## clean (10-10) facet of AlN, ordered monolayer of the phosphonic acid C11H25O4P (R-PO(OH)2 → RPO3H* + H*, R = 11-hydroxyundecyl, H* on a surface anion), 4.32 molecules per square nanometre, with 2 in the computational cell
rev-vdW-DF2 results
remark: protons moved, so the layer isn't quite the equation's product; the molecules pull a cation off the surface, and may etch it
tail gauche bond count: 0 per cell
mean number of surface anchoring bonds: 2.5 per molecule
mean d(O_mol–Al_surf): 1.78 Å

## bare TiO2(110) in the rutile structure, ordered monolayer of the carboxylic acid C12H24O3 (R-COOH → RCOO* + H*, R = 11-hydroxyundecyl, H* on a surface anion), 2.61 molecules per square nanometre, with 1 in the computational cell
rev-vdW-DF2 results
remark: sensitive to the slab's thickness
tail gauche bond count: 0 per cell
mean number of surface anchoring bonds: 2 per molecule
mean d(O_mol–Ti_surf): 2.08 Å